[revTPSS] NaAg2 (Fd-3m): net magnetic moment μ = 0.00 μB per atom
[r²SCAN] Cs₆Ni₃Sb₂P₄ (Cmcm, #63): bulk elastic modulus = 18 GPa
[r²SCAN+rVV10, an upper bound] Ge₅P₁₂Se₅ (Pm, #6): potential well depth ΔE of the polar state = 24.7 meV atom⁻¹, polarization switching barrier = 27.9 meV atom⁻¹
[r²SCAN] Rb₄KBa (P3̄m1, #164), no spin: formation energy per atom = 0.05 eV/atom
[r²SCAN+rVV10] CsNaY₂In(O₂)F₉(010) surface (Amm2, #38): surface formation energy = 0.60 J/m²
[Boltzmann equation in r²SCAN+U] RbNi2CoO6 (C2/m), temperature: 300: average lattice thermal conductivity at 300 K from the Boltzmann transport equation with r2SCAN+U = 43.01 W/m·K, lowest directional κ_L at 300 K (r²SCAN+U) = 1.79 W/m·K, r2SCAN+U anisotropy ratio (max/min) of the lattice thermal conductivity at 300 K = 38.0, average frequency-normalised phonon broadening at 300 K at the r2SCAN+U level = 0.6 %, wave-like tunneling fraction of the lattice thermal conductivity at 300 K from the Boltzmann transport equation with r2SCAN+U = 0.95 %
[HSE] GeB₃₉As₃₇Te (P3, #143): calculated E_gap = 1.65 eV
[perturbation theory (r²SCAN)] ordered Cs₀.₅Na₀.₅SnSb (R3̄m, #166): electronic contribution to the dielectric constant as entered in AMSET = 10.8
[DD-RSH-CAM] Be₆PN₃ (Ia3̄, #206): offset of the lowest direct gap above the band gap calculated with DD-RSH-CAM = 0.00 eV
[r²SCAN+U] Cu₂MgHfO₄ (Pnnm, #58): calculated E_gap = 2.79 eV
[r²SCAN] Ca₂YC₆(131) surface (C2/m, #12): surface formation energy = 0.56 J/m²
[r²SCAN] Ti2O2N (C2/c): formation energy per atom = -2.63 eV/atom